Simulation summary

[DFT-r2SCAN] rutile SnO2 (P42/mnm), Cd on Sn's site, net spin 2 μB at charge 0 and 1 μB at charge -1 (remark: the carrier changes its orbital on the way; from an extrapolated curve; such barriers missed their lab check, and real ones can be far lower): classical barrier for electron capture at charge state 0 (configuration-coordinate diagram) = 0.39 eV
[HISS] wurtzite zinc(II) oxide, Cr_Zn, net magnetization 2 μB (q = +2), 3 μB (q = +1) (remark: from an extrapolated curve; such barriers missed their lab check, and real ones can be far lower): classical barrier for electron capture at charge state +2 (configuration-coordinate diagram) = 0.03 eV
[DD-r²SCAN] monoclinic HfO2 (P21/c), Ba on Hf's site next to Ta on Hf's site, net spin 1 μB at charge 0 and 0 μB at charge -1, in a metastable form at charge -1 (remark: one charge is never the lowest (negative U); the host also self-traps holes; from an extrapolated curve; such barriers missed their lab check, and real ones can be far lower): Eb,p (classical, CC diagram, q = -1 before capture) = 0.10 eV
[DD-r²SCAN] hexagonal lanthana, Cu_La, net magnetization 1 μB (q = +1), 0 μB (q = 0) (remark: it has rearranged away from the named sites; the same atoms are lower as another defect; the host also self-traps holes; from an extrapolated curve; such barriers missed their lab check, and real ones can be far lower): Eb,p (classical, CC diagram, q = 0 before capture) = 0.01 eV
[HISS] ordered Hf0.5Zr0.5O2 (Pc, no. 7), Rh_Hf, M_tot = 1 μ_B at q = -2, M_tot = 0 μ_B at q = -3, metastable state at q = -2 (remark: such barriers missed their lab check, and real ones can be far lower): classical barrier for electron capture at charge state -2 (configuration-coordinate diagram) = 0.14 eV, Marcus electron-capture barrier, q = -2 = 0.14 eV
[DFT-r2SCAN] h-boron nitride, C_N, net magnetization 1 μB (q = 0), 0 μB (q = -1) (remark: from an extrapolated curve; such barriers missed their lab check, and real ones can be far lower): Eb,p (classical, CC diagram, q = -1 before capture) = 1.84 eV
[DD-r²SCAN] cubic scandia, F_O, net magnetization 1 μB (q = 0), 0 μB (q = -1) (remark: such barriers missed their lab check, and real ones can be far lower): classical barrier for electron capture at charge state 0 (configuration-coordinate diagram) = 0.02 eV, Marcus electron-capture barrier, q = 0 = 0.02 eV
[HISS] cubic yttria, Ni_Y, Y site with O coordination number 6 and average bond distance 2.28 Å, supercell moment 1 μB for charge -2, 0 μB for charge -3, metastable atomic arrangement for charge -3 (remark: it has rearranged away from the named sites; a lower electronic state was found; one charge would lose its carrier to a band; one vibration describes it poorly; such barriers missed their lab check, and real ones can be far lower): classical barrier for electron capture at charge state -2 (configuration-coordinate diagram) = 0.56 eV, Marcus electron-capture barrier, q = -2 = 0.51 eV
[DFT-r2SCAN] wurtzite gallium(III) nitride, S_N–V_Ga complex, net magnetization 2 μB (q = 0), 1 μB (q = -1) (remark: from an extrapolated curve; such barriers missed their lab check, and real ones can be far lower): classical barrier for electron capture at charge state 0 (configuration-coordinate diagram) = 0.79 eV
[DD-r²SCAN] low quartz (silicon dioxide), S_O–Li_i complex, net magnetization 0 μB (q = +1), 1 μB (q = 0) (remark: one charge is never the lowest (negative U); the pair isn't bound at some charges; one vibration describes it poorly; from an extrapolated curve; such barriers missed their lab check, and real ones can be far lower): classical barrier for electron capture at charge state +1 (configuration-coordinate diagram) = 0.44 eV, Marcus electron-capture barrier, q = +1 = 0.31 eV, nonradiative hole capture barrier in the Marcus approximation, charge state 0 before capture = 0.99 eV
[DFT-HSE06] 4H-silicon carbide, V_C–H_i complex, C_h site, net magnetic moment 1 μB at q = +2 and 0 μB at q = +1, not the lowest-energy form but a metastable one at q = +1 (remark: one charge is never the lowest (negative U); from an extrapolated curve; such barriers missed their lab check, and real ones can be far lower): Eb,p (classical, CC diagram, q = +1 before capture) = 0.01 eV
[DD-r²SCAN] β-Ga2O3 (C2/m), Re on Ga's site, on the Ga site with 6 O neighbours at a mean 2.00 Å, net spin 2 μB at charge +2 and 3 μB at charge +1 (remark: the carrier changes its orbital on the way; the host also self-traps holes; from an extrapolated curve; such barriers missed their lab check, and real ones can be far lower): Eb,p (classical, CC diagram, q = +1 before capture) = 0.35 eV